Computed values

crystal; case; theory; remark; Si 2p3/2 binding energy (referenced to the vacuum level of the adsorbate-free surface, calibrated to one measured line) [eV]; Si 2p3/2 binding energy shift relative to the substrate peak [eV]
pristine β-Si₃N₄(0001); Si atom (bonded to H and 3 C) of intact adsorbed SiHMe3, adsorbate coverage of 0.67 per nm²; PBEsol ΔSCF on r2SCAN+rVV10 geometries; "its lab check passed, but had no case like this; the surface is metastable, as it has a lower form; at best metastable, as a reacted form is lower"; 106.79; 0.07
H/Si(110) (1 ML, one H on each top Si); "surface Si atom (bonded to H and 2 Si, and to O of the adsorbate; 0.2 Å above the adsorbate-free surface's top heavy atom; one of 2 alike) beside reacted N2O (split into N2 (with no bond to the surface) and O (on Si)), adsorbate coverage of 0.80 per nm²"; PBEsol ΔSCF on r2SCAN+rVV10 geometries; other products may be lower; 104.92; 0.89